Calculated properties

## SrPb4Te5 [I4/m]
r2SCAN+rVV10 results
formation enthalpy: -0.79 eV/atom